With PW91, we obtain for the (100) surface of monoclinic gallium sesquioxide (18.2 Å film) (remark: doubtful: it includes the strain energy of another functional's geometry) a specific surface energy of 0.56 J/m².

With DFT-PBE, we obtain for the (010) surface of orthorhombic dinickel silicide (5.6 Å film) (remark: doubtful: it includes the strain energy of another functional's geometry) a specific surface energy of 2.08 J/m².

With DFT-PBEsol, we obtain for the (010) surface of Al5PAs4 in Cm (6.0 Å film) a specific surface energy of 0.89 J/m².

With DFT-PBE, we obtain for the (100) surface of cristobalite-type boron arsenate (6.9 Å film) a specific surface energy of 1.56 J/m².

With MACE-MPA-0 (machine-learned potential), we obtain for the (100) surface of tetragonal aluminium thiophosphate in I4̄ (8.3 Å film) a specific surface energy of 0.30 J/m².

With DFT (LDA), we obtain for the (010) surface of orthorhombic AuCuSb in Pmm2 (6.3 Å film) (remark: doubtful: it includes the strain energy of another functional's geometry) a specific surface energy of 1.11 J/m².

Calculations on the (112̄0) surface of rhombohedral Ga₄AlP₂As₃ in R3m (3.9 Å film) with DFT-PBEsol yield a specific surface energy of 0.62 J/m².

Calculations on the (010) surface of monoclinic PtNiGe₂ in P2₁/c (8.9 Å film) with DFT (r2SCAN) (remark: doubtful: it includes the strain energy of another functional's geometry) yield a specific surface energy of 1.17 J/m².

Calculations on the (100) surface of FeCoNi in I4mm (4.9 Å film) with MACE-MPA-0 (machine-learned potential) yield a specific surface energy of 2.42 J/m².

Calculations on the (001) surface of orthorhombic trititanium pentaoxide in Cmcm (9.9 Å film) with DFT-PBEsol yield a specific surface energy of 1.11 J/m².

Calculations on the (001) surface of GeSiO4 in P21/c (7.0 Å film) with DFT-PBEsol yield a specific surface energy of 1.80 J/m².

Experiment gives Ni (Fm-3m) a mean surface energy of 2.28 J/m² (solid-vapor surface). Calculations on the (311) surface of Ni in Fm-3m (11.4 Å film) with DFT-PBE (remark: doubtful: it includes the strain energy of another functional's geometry) yield a specific surface energy of 2.77 J/m².

Calculations on the (112̄0) surface of 2H-gallium(III) antimonide (10.8 Å film) with PET-OMat-S+D3(BJ) (machine-learned potential) yield a specific surface energy of 0.62 J/m².

With DFT-PBEsol, we obtain for the (100) surface of orthorhombic ditantalum pentoxide in Cmmm (5.8 Å film) (remark: doubtful: it includes the strain energy of another functional's geometry) a specific surface energy of 0.75 J/m².

With SevenNet-0 (machine-learned potential), we obtain for the (010) surface of monoclinic Sc₂TiSiO₇ in Cm (8.7 Å film) a specific surface energy of 1.17 J/m².

Calculations on the (111) surface of Cu3Au-type PtNi₃ (6.3 Å film) with DFT-PBE yield a specific surface energy of 1.78 J/m².